DFT results

hydroxylated m-ZrO2(-111) at a bridging OH coverage of 4.5 nm⁻², surface Zr atom (bonded to 6 O, and to N of the adsorbate; 1.3 Å below the adsorbate-free surface's top heavy atom) beside intact adsorbed benzotriazole, adsorbate coverage of 0.75 per nm²; r²SCAN ΔSCF on r²SCAN+rVV10 geometries (remark: its lab check passed, but had no case like this; its calibration, in a metal, may not carry over; at best metastable, as a reacted form is lower; a bond of the surface opens; less sure for a transition metal in a compound); Zr 3d5/2 BE (vs. E_vac of the adsorbate-free surface, one-point calibration to experiment): 186.34 eV